DFT results

TiVO4 in I-4m2, #119 / PET-OMat-S (machine-learned potential) / energy relative to the P2 structure: -67.46 meV/atom
NiPt in Pm-3m, #221 / LDA (VWN) (remark: doubtful: it includes the strain energy of another functional's geometry) / energy relative to the P2 structure: 33.73 meV/atom
SnGe in P63mc / GFN1-xTB (tight binding) / energy relative to the P2 structure: 155.6 meV/atom